Formula  Space group  Method  Result
Pd$_{4}$MoNb  Pmmm  DFT-r2SCAN  perceptual lightness L* 80; a* value 2; CIELAB b* (+ yellow, − blue) -1; C* (CIELAB color) 2
Ba4RhRe2O12  R3m  DFT-r2SCAN  distance between the nearest rhenium and oxygen atoms 1.82 Å; distance between the nearest rhodium and oxygen atoms 2.01 Å; distance between the nearest barium and oxygen atoms 2.82 Å
C$_{20}$H$_{12}$CuN$_{2}$O$_{4}$  P2$_{1}$/c  DFT-HSE06  calculated electronic band gap 3.5 eV
La2Cu2O5  Cc  r2SCAN+U  ΔE$_{f}$ -2.4 eV per atom